DFT results

Crystal; Space group; Case; Functional; Remark; Result
amorphous HfO2 with 6.7 OH per nm²; -; reaction O-H* + Ru(PhEt)(Et-chd) → O-Ru(Et-chd)(PhEt·H)* (Ru(PhEt)(Et-chd) = (1-ethyl-1,4-cyclohexadiene)(ethylbenzene)ruthenium), 1.19 nm² cell, gas at 10 Pa; transition-state theory on rev-vdW-DF2//r2SCAN+rVV10; "this method missed its lab check on sticking probabilities; a lower path may exist; crowded by its periodic images; one patch of a glass that a learned potential made; the product can fall back, so it assumes a further step that takes 1 s; with estimated vibrations"; "log10 of the net rate per site in s⁻¹, ignoring competing reactions (150 °C) -17.1; log10 of the net rate per site in s⁻¹, ignoring competing reactions (250 °C) -17.0; log10 of the net rate per site in s⁻¹, ignoring competing reactions (350 °C) -16.9; log10 of the net rate per site in s⁻¹, ignoring competing reactions (450 °C) -16.8"
nitrogen substituting for oxygen in amorphous InGaZnO₄ with a low density of 4.75 g/cm³; -; O site originally coordinated by Ga (1.81 Å) and two In (2.05 and 2.21 Å); HISS; "a learned potential made the glass; not checked against measurements, and a related check on crystals missed; a single hole may be bound too weakly; one site in one model; may include the glass's own relaxation"; effective correlation energy U 1.14 eV
cyclo[CH₂CH₂CH₂CHCH](ads) → cyclo[CH₂CH₂CHCHCH](ads) + H(ads) on the Si-terminated (111) surface of C54-TiSi₂; -; -; r2SCAN+rVV10//rev-vdW-DF2; not checked against measurements; reaction energy (each species adsorbed separately) 0.44 eV
dried amorphous SiO2, with strained, exposed Si and 1.4 free OH per nm²; -; "surface Si atom (bonded to 4 O, and to N of the adsorbate; 1.5 Å below the adsorbate-free surface's top heavy atom) beside intact adsorbed N2H4, coverage 0.69 per nm²"; r2SCAN ΔSCF on r2SCAN+rVV10 geometries; "its lab check passed, but had no case like this; one small patch, and a learned potential made the glass; the surface is metastable, as it has a lower form"; "core-level Si 2p3/2 binding energy (from the vacuum level of the adsorbate-free surface, calibrated to one measured line) 109.28 eV; core-level Si 2p3/2 binding-energy shift (relative to the substrate's own line) 0.47 eV; initial-state part of the Si 2p3/2 shift (relative to the substrate's own line) 0.72 eV; final-state (screening) part of the Si 2p3/2 shift (relative to the substrate's own line) -0.25 eV"
Gd-doped, O-deficient tetragonal ZrO₂ (P42/nmc) with Gd on 6.25% of cation sites and compensating vacancies on 1.56% of O sites; -; εxx = εyy = +3% referred to the polar phase's (111) plane, this phase's own lowest-energy orientation, one SQS realization, Zr₃₀Gd₂O₆₃; r²SCAN; "not checked against measurements; the tetragonal cell is distorted, and is tetragonal only on average"; "shortest edge of the pseudocubic cell 5.170 Å; middle edge of the pseudocubic cell 5.173 Å; longest edge of the pseudocubic cell 5.294 Å"
cubic W; Im3̄m; off-center substitutional B at the W site; PBEsol + defect scattering theory; spin-orbit coupling would change it; residual resistivity in the dilute limit 8.74 μΩ cm per at.%
Si(100) (2×1) dimer surface, one NH₂ and one H per dimer, NH₂ on the same-side atom of successive dimers; -; reaction N-H* + SiMe3(NMe2) → N-SiMe3* + HNMe2 (first ligand exchange), periodic surface cell, 1.18 nm²; r2SCAN+rVV10; -; "zero-point correction to the activation barrier (from the adsorbed state) -0.03 eV; zero-point correction to the transition-state energy (relative to the separated reactants) -0.03 eV; zero-point correction to the adsorption energy before reaction 0.00 eV; zero-point correction to the reaction energy (from the separated reactants to the separated products) 0.05 eV"
3C-SiC; F-43m; W on C's site, charge +4, W relaxed off the site, like an interstitial beside a vacancy, no free-carrier scattering; HSE06 (partly with r2SCAN force constants) + T-matrix and Boltzmann transport; "the same calculation in r2SCAN missed its lab check on dopants that give free carriers; the defect's scattering is probably a little low; may not be converged in the phonon mesh"; "lattice thermal conductivity at 300 K (1e17 defects/cm³) 533 W/(m K); lattice thermal conductivity at 300 K (1e18 defects/cm³) 480 W/(m K); lattice thermal conductivity at 300 K (1e19 defects/cm³) 297 W/(m K); lattice thermal conductivity at 300 K (1e20 defects/cm³) 101 W/(m K)"
atomic Cl adsorbed on fluorinated α-Al2O3(1-102), with 8.2 terminal F and 8.2 bridging F per nm²; -; adsorbate loading of 0.82 per nm²; r2SCAN+rVV10; "the surface is metastable, as it has a lower form; a bond of the surface opens"; "net Bader charge on the adsorbate -0.11 e; vacuum level shift on adsorption -1.41 eV; magnitude of the adsorbate's Hirshfeld spin moment 0.74 μB"
Mo self-diffusion along the coincidence interface of Mo(110) with N-terminated WC-type TaN(0001); -; domain-matched at 15:14 surface unit cells, 0.4° twist, TaN carrying strains of 1.4% and -0.7%; RPBE; "the same calculation in r2SCAN missed its lab check; an idealized interface"; "formation energy of the Mo vacancy 1.64 eV; formation energy of the Mo self-interstitial 1.67 eV"
gaseous Ru(CO)4(NMe3); -; name: tetracarbonyl(trimethylamine)ruthenium; ωB97M-V without VV10//ωB97X-D3(BJ); not checked against measurements; mean static electronic polarizability 21.4 Å³
oxidation of the Ge–H bond in GeF₃-H by peracetic acid in aqueous solution; -; 3 extra explicit H2O, [etchant] = 1 M, multistep oxidation pathway; ωB97M-V/C-PCM//B3LYP-D4; "this method missed its lab check; the change with temperature is unreliable; probably too high, as this functional overestimates saddles with a long O-O bond; ωB97M-V's barriers for Ge and SiGe are far above those from measured etch rates"; log10 of the Eyring rate per bond in s⁻¹ (80 °C, 1 mol/L of etchant) -5.1
beta-Si₃N₄; P6₃/m; B interstitial defect, 1×10²⁰ cm⁻³ of defects in the +1 charge state, neglecting phonon-carrier scattering; HSE06 (partly with r2SCAN force constants) + T-matrix and Boltzmann transport; "the same calculation in r2SCAN missed its lab check on dopants that give free carriers; the defect's scattering is probably a little low; this method makes the pure crystal's conductivity far too high"; "mean phonon-defect scattering rate from the force-constant change alone (2 THz) 0.74 ns⁻¹; mean phonon-defect scattering rate from the force-constant change alone (3 THz) 13 ns⁻¹; mean phonon-defect scattering rate from the force-constant change alone (4 THz) 13 ns⁻¹; mean phonon-defect scattering rate from the force-constant change alone (6 THz) 120 ns⁻¹; mean phonon-defect scattering rate from the force-constant change alone (8 THz) 110 ns⁻¹; mean phonon-defect scattering rate from the force-constant change alone (12 THz) 130 ns⁻¹"
ligand detachment step from Ru(C₆H₆)(chd)* to chd* + Ru(C₆H₆)* at the Ru(0001) surface; -; chd: 1,3-cyclohexadiene; harmonic transition-state theory on rev-vdW-DF2; "this method missed its lab check on barriers; the path may rise further; only an estimate, as no saddle converged"; "log10 of the forward rate constant in s⁻¹ (200 °C) -1.3; log10 of the forward rate constant in s⁻¹ (300 °C) 1.2; log10 of the forward rate constant in s⁻¹ (400 °C) 2.9; log10 of the backward rate constant in s⁻¹ (300 °C, per site at unit coverages) -18.9; log10 of the reaction probability per collision from the gas (300 °C) -1.0"
attack of aqueous HF on Ge(SiH₃)(OH)₂–H (molecular model of SiGe) with Ge–H bond rupture; -; extra explicit H2O: 3, etchant: 1 mol/L, pathway: direct, no adduct; DLPNO-CCSD(T)/CBS//B3LYP-D4 plus ωB97M-V/SMD solvation; this method missed its lab check; "Gibbs energy of the reactant complex relative to the separated reactants (25 °C) 19.6 kJ/mol; Gibbs energy of the transition state relative to the separated reactants (Ge-F forms, Ge-H breaks and H transfer, 25 °C) 132.7 kJ/mol; Gibbs energy of the product complex relative to the separated reactants (25 °C) -14.2 kJ/mol"
Pca2₁ HfO₂ with 12.5% Al on cation sites, compensated by vacancies on 3.12% of O sites; -; Hf₂₈Al₄O₆₂ SQS (one configuration), (001) film, in-plane strain 0% biaxial, single domain, long axis labelled 1, polarization axis labelled 3 with its sense taken from the fluorite parent; LDA; "not checked against measurements; a more distorted form of the stress-free polar phase is lower"; "piezoelectric constant e33 -2.00 C/m²; piezoelectric constant e31 -1.43 C/m²; piezoelectric constant e32 -1.43 C/m²; piezoelectric constant e15 -0.04 C/m²; piezoelectric constant e24 0.60 C/m²"